Simulation summary

## Ba8Bi5As [I-4]
r2SCAN+rVV10 results
mean Bader atomic volume of barium: 30.9 Å^3
mean Bader atomic volume of bismuth: 56.2 Å^3
mean Bader atomic volume of arsenic: 47.2 Å^3

## TeSe4 [Cc]
r2SCAN+rVV10 results
pressure coefficient of the band gap dE_g/dP: -80.5 meV/GPa
calculated band-gap deformation potential dE_g/d ln V: 0.82 eV
calculated direct band gap deformation potential ∂Eg,dir/∂ln V: 0.02 eV
inverse volume compressibility: 10.1 GPa